crystal & symmetry & case & method & remark & result \\
\hline
rhombohedral Hf4C3N & R-3m & under biaxial strain of +1% in the (0001) plane & DFT-PBE & - & density of states within about 0.2 eV of the Fermi level 0.147 states/eV per atom; energy relative to the unstrained cell 4.094 meV/atom; mean in-plane stress, positive in tension 5.344 GPa \\
tetragonal Bi2Pd & - & - & DFT (LDA) & - & density of states within about 0.2 eV of the Fermi level 0.429 states/eV per atom; mean Fermi velocity 8.411 10⁵ m/s \\
TaPtGe & P4/nmm & at 6 GPa & LDA (VWN) & - & density of states within about 0.2 eV of the Fermi level 0.652 states/eV per atom \\
trigonal HfZr3CN3 & P3m1 & sheared by +1.5% between the [1-100] and [0001] axes & DFT (LDA) & - & density of states within about 0.2 eV of the Fermi level 0.270 states/eV per atom \\
tetragonal InAuO & P4/mmm & - & DFT-PBE & doubtful: it relaxed to a cell whose proportions differ from the given one's by over 8% & density of states within about 0.2 eV of the Fermi level 0.283 states/eV per atom; mean Fermi velocity 5.322 10⁵ m/s \\
WC-type niobium mononitride & P-6m2 & at 3 GPa & DFT-PBEsol & - & density of states within about 0.2 eV of the Fermi level 0.118 states/eV per atom \\
orthorhombic NbOsO4 & Cmmm & under uniaxial strain of +2% in the [100] direction, other dimensions fixed & DFT-PBE & - & density of states within about 0.2 eV of the Fermi level 0.510 states/eV per atom; energy relative to the unstrained cell 7.991 meV/atom; uniaxial stress, positive in tension 10.78 GPa \\
tetragonal PbSnCdSe3 & I4mm & - & DFT-r2SCAN & - & density of states within about 0.2 eV of the Fermi level 0.047 states/eV per atom \\